Simulation summary

one-shot HSE06 on r²SCAN+rVV10 orbitals and geometries predicts that an M-phase (P21/c) HfO<sub>2</sub> (001) film with 6 layers of metal ions and vacuum on both sides (26 Å² surface cell, 4 H<sub>2</sub>O added to each of the top and bottom faces) (remark: not checked against measurements; some molecules are loosely bound and turn easily; sensitive to the arrangement of H) has an IP − IP_bare (each from the bulk valence band edge and averaged over both faces) of -1.05 eV.
one-shot HSE06 on r²SCAN+rVV10 orbitals and geometries gives a freestanding (100)-oriented Hf<sub>0.5</sub>Zr<sub>0.5</sub>O<sub>2</sub> thin film 6 cation layers thick, cut from the ferroelectric orthorhombic Pca2_1 phase ([001] polar axis, Hf and Zr on alternating atomic planes, HF adsorbed on both surfaces at 1 per 26 Å² each) (remark: not checked against measurements; sensitive to the arrangement of H) an IP − IP_bare (each from the bulk valence band edge and averaged over both faces) of 0.13 eV.
one-shot HSE06 on r²SCAN+rVV10 orbitals and geometries predicts that an M-phase (P21/c) ZrO<sub>2</sub> (-111) film with 5 layers of metal ions and vacuum on both sides (44 Å² surface cell, 1 NH<sub>3</sub> added to each of the top and bottom faces) (remark: not checked against measurements; sensitive to the arrangement of H) has an IP − IP_bare (each from the bulk valence band edge and averaged over both faces) of -1.48 eV.
one-shot HSE06 on r²SCAN+rVV10 orbitals and geometries predicts that an unsupported (100) nanosheet of 6 cation layers taken from the θ polymorph of Al<sub>2</sub>O<sub>3</sub> (C2/m) (Miller indices referred to a 11.8 × 2.9 × 5.6 Å cell, 2×1 surface cell, 3 H<sub>2</sub>O adsorbed per 33 Å² cell on each surface) (remark: not checked against measurements; some molecules are loosely bound and turn easily; sensitive to the arrangement of H) has an IP − IP_bare (each from the bulk valence band edge and averaged over both faces) of -1.55 eV.
one-shot HSE06 on r²SCAN+rVV10 orbitals and geometries gives a (10-10)-cut slab of B4 (wurtzite, P63mc) AlN with 6 cationic layers and vacuum on both sides (double-sided adsorption, 4 H<sub>2</sub>O per side per (2×1) cell of 31 Å²) (remark: not checked against measurements; sensitive to the arrangement of H) an IP − IP_bare (each from the bulk valence band edge and averaged over both faces) of 0.79 eV.